With GGA-PBEsol, we obtain for a zirconium dopant on a silicon site in β-Si3N4 (uncharged) (remark: its small supercell probably lowers the symmetry) an on-site force constant of Zr (softest direction) of 24.5 eV/Å², an on-site force constant of Zr (intermediate direction) of 31.7 eV/Å² and an on-site force constant of Zr (stiffest direction) of 38.5 eV/Å².

Calculations on Mo in place of one Si atom in the top plane of the Si-terminated tetragonal MoSi2(112) surface with rev-vdW-DF2 (remark: this method missed its lab check on pure metals) yield a substitution energy (Mo taken from solid Mo, Si returned to solid Si) of 2.09 eV and a segregation energy (from the like site 4.4 Å deep, negative if this site is favored) of -0.15 eV.

With r2SCAN+rVV10, we obtain for the reaction O-H* + MoO2Cl2 → O-MoO2Cl* + HCl at a full inhibitor layer of butylphosphonic acid (bound by BuPO3H2 + OH* → PC4H10O3* + H2O; 4.7 per nm²), less one molecule per cell, on amorphous Ta2O5 surface with an OH density of 4.7 nm⁻² (1.27 nm² supercell) (remark: not checked against measurements; one patch of a glass that a learned potential made; the reference layer relaxed to a lower form; the slab has a lower form) a transition-state energy (relative to the separated reactants) of 0.69 eV, an activation barrier (from the adsorbed state) of 1.91 eV, a shift of the transition-state energy by the inhibitor (inhibited less uninhibited surface, each at its best site) of 1.94 eV, a reaction energy (from the separated reactants to the adsorbed products) of -0.17 eV and a reaction energy (from the separated reactants to the separated products) of 0.05 eV.

Calculations on a nitrogen dopant on an oxygen site in indium gallium zinc oxide InGaZnO4 (P2/m) (Ga and Zn ordered in rows, charge +1, spin 1, on the O site with 2 Ga and 2 Zn at a mean 1.99 Å, about Cs symmetry, nucleus: N with 1 Ga at 1.95 Å and 2 Zn at 2.04 to 2.05 Å, part of the defect and with the most spin) with HSE06 (remark: this charge is never the stable one) yield an isotropic ¹⁴N hyperfine coupling a of 17.7 MHz, an axial ¹⁴N hyperfine coupling b (A∥ = a + 2b) of -18.5 MHz, a quadrupole coupling eQVzz/h of ¹⁴N of -5.10 MHz, a field-gradient asymmetry η of 0.05, a net spin on the atom (in its Voronoi cell) of 1.502 electrons and a net s spin on the atom (in its PAW sphere) of 0.033 electrons.

Calculations on the isolated neutral Rh–Cd diatomic system (lowest state found, E(AB) − E(A) − E(B)) with scalar-relativistic r2SCAN (remark: not checked against measurements) yield an interaction energy (2.4 Å apart) of -0.727 eV.

With HSE06 on r2SCAN geometries, we obtain for slip by 1/2[1-10] on the (111) plane in gallium antimonide GaSb (F-43m) (shuffle-type slip, both in-plane axes shortened by 2%) (remark: not checked against measurements; the cell has little or no gap) a unstable stacking fault energy (also relaxed sideways) of 984 mJ/m².

With r²SCAN, we obtain for an O atom (bonded to 1 Ga and 3 Zn; 2.99 Å from the defect) at an O vacancy holding one H (charge -1; as H on metal; the missing O was bonded to 1 In, 1 Ga and 2 Zn; nearest metals Ga at 1.5 Å, In at 1.9 Å, Zn at 2.2 Å, In at 3.0 Å and In at 3.6 Å) in amorphous multicomponent oxide with In, Ga and Zn cations in a mole ratio of 2:1:2 (remark: not checked against measurements; a learned potential made the glass; metals trap two of the electrons, and in HSE06 such forms are almost never as stable as charge +1; without the cell's charged background, about 0.2 eV higher per unit of positive charge; with the core hole its sign may differ) an initial-state O 1s binding-energy shift (relative to its element's mean in the defect-free film) of -0.63 eV and an initial-state O 1s binding-energy shift (relative to the same atom without the defect) of -0.19 eV.

With DD-RSH-CAM, we obtain for a germanium dopant on a zinc site in zinc telluride ZnTe (remark: spin-orbit coupling matters here, and is left out) a transition level above valence band (+2/+1) of 0.75 eV, a transition level below conduction band (+2/+1) of 2.05 eV, a transition level above valence band (+1/0) of 1.08 eV and a transition level below conduction band (+1/0) of 1.73 eV.

With ωB97M-V//r2SCAN+rVV10, we obtain for H2 adsorbed on amorphous SiO2 at 4.1 OH per nm² with surface O-MoOCl3* formed via O-H* + MoOCl4 → O-MoOCl3* + HCl (1.45 nm² supercell) (remark: not checked against measurements; one patch of a glass that a learned potential made; the slab has a lower form) a molecular adsorption energy (negative if bound) of -0.03 eV.

Calculations on initially bare TiN(100), after adsorbing 16.8 O per nm² (0.71 nm² cell) with r2SCAN+rVV10 (remark: a rebuilt layer, which a real surface needn't reach; the slab may be too thin) yield a number of broken back bonds in the cell of 32.

Calculations on the bond scission of adsorbed AlH2(CH3) that gives AlH2* and CH3* on the Al-terminated (110) surface of Al3Ti with optB88-vdW//rev-vdW-DF2 (remark: the same calculation in rev-vdW-DF2 missed its lab check) yield an activation barrier from the adsorbed reactant of 0.57 eV and an energy of the transition state relative to the gas-phase reactant of -1.34 eV.

Calculations on CO elimination from gaseous PtBr2(CO)⁺ yielding PtBr2⁺ with ωB97M-V//ωB97X-D3(BJ) (remark: not checked against measurements; a ground state's spin is unsure) yield a dissociation energy at 0 K of 2.15 eV.

With r2SCAN-D4//ωB97X-D3(BJ), we obtain for an intermediate of the gas-phase insertion MoO2Br2 + SiH2 → MoO2(SiH2Br)Br (singlet, with both the old and the new bonds) (remark: not checked against measurements) an enthalpy at 298 K relative to the separated reactants of -195.5 kJ/mol.

Calculations on monoclinic HfO2, space group P21/c, doped with barium (3.12% of cation sites) and containing 1.56% compensating oxygen vacancies (Hf31BaO63 SQS supercell, one configuration, matched to the polar phase's (111) plane at -1% biaxial strain, own lowest-energy orientation) with r2SCAN+rVV10 yield a mean Bader charge of Ba of 1.54 e, a mean Bader charge of Hf of 2.72 e and a mean Bader charge of O of -1.36 e.

With r²SCAN, we obtain for a regular C-C bond with added 2 F near the interface of SiO2 on the polar faces of 4H-SiC (model 4) (in the 4H-SiC, 1.1 Å away from interface 1 with SiO2, Si face (0001)) (remark: one site in one model; the passivant doesn't stay bonded at the defect; not checked against measurements) a binding energy (positive if bound) relative to 2 free F atoms (Fermi level at the CBM of 4H-SiC) of 7.66 eV.

With r2SCAN+rVV10//rev-vdW-DF2, we obtain for the reaction MoH2(cyclo[CCHCHCHCH])(Cp)* → MoH2(Cp)* + cyclo[CCHCHCHCH]* on Mo(110) (remark: this method puts whole depositions too far uphill) a reaction energy (each species adsorbed separately) of 0.05 eV.